Calculated properties

With r2SCAN, we obtain for the (10-10) surface of dhcp Co [P63/mmc] (6.5 Å film) a density of states within about 0.2 eV of the Fermi level of 0.941 states/eV per atom, a spin polarisation near the Fermi level of -73.11 % and a largest spin moment on one atom of 1.961 μB.

With r2SCAN, we obtain for TaNbCN (11-20) [R-3m] (7.8 Å film) a theoretical band gap of 0.0 eV.

Calculations on a 2D form of SnSSe [Cm] (2 layers) with vdW-DF-C09 yield a cleavage energy of 0.4 J/m².

Calculations on a 2D form of GeSb2Se4 [R3m] (1 layer) with optB88-vdW (remark: doubtful) yield an ionization energy of 5.1 eV.

Calculations on a neutral Li interstitial in Sr2HfZrO6 [C2/m] (30-atom cell, from the pure elements) with PBE (remark: doubtful: it includes the strain energy of another functional's geometry) yield a formation energy of 2.7 eV.

With PBEsol, we obtain for a neutral missing Zn atom (VZn) (site 1 of 3) in MgZnO2 [P3m1] (36-atom cell, from the pure elements) a formation energy of 5.7 eV.

Calculations on a neutral missing Ru atom (VRu) in Ru3RhAl4 [Im-3m] (32-atom cell, from the pure elements) with r2SCAN yield a formation energy of 1.7 eV.

Calculations on Sn on the Al site (SnAl) (site 1 of 4) in Al4Te2SeS [Pm] (under +0.5% of biaxial strain in the (100) plane (on the ordered crystal's own axes), 6.25% Sn) with HSE06@PBE (remark: doubtful) yield a theoretical widest gap near the Fermi level of 0.659 eV.

With AM05, we obtain for a neutral H interstitial in zinc-blende CdS [F-43m] (32-atom cell, S-rich) a formation energy of 1.9 eV.

Calculations on orthorhombic PtSi with r2SCAN yield a density of states within about 0.4 eV of the Fermi level of 0.245 states/eV per atom.

Calculations on a neutral missing Fe atom (VFe) (12-fold site) in Mo3Fe3N [Fd-3m] (28-atom cell) with r²SCAN+rVV10 (remark: not the ground state) yield a density of states within about 0.4 eV of the Fermi level of 0.731 states/eV per atom, a spin polarisation near the Fermi level of -1.94 %, a net spin moment of the cell of 27.7 μB and a largest spin moment on one atom of 2.734 μB.

With PBE, we obtain for fluorite-type PtAl2 a density of states within about 0.4 eV of the Fermi level of 0.392 states/eV per atom.

Calculations on In2CO (11-20) [R3m] (7.4 Å film) with WC (remark: doubtful: it includes the strain energy of another functional's geometry) yield a surface energy of 1.0 J/m².

With PBE, we obtain for P on the Se site (PSe) in Cd2SSe [P3m1] (1 in 9) (remark: doubtful) a net spin moment of the cell of 0.500 μB and a largest spin moment on one atom of 0.212 μB.

With PBEsol, we obtain for the (10-10) surface of wurtzite AlP [P63mc] (6.7 Å film) a surface energy of 0.8 J/m².

Calculations on a neutral missing Nb atom (VNb) in Li2TaNbO6 [R3] (40-atom cell, from the pure elements) with PBE yield a formation energy of 17.1 eV.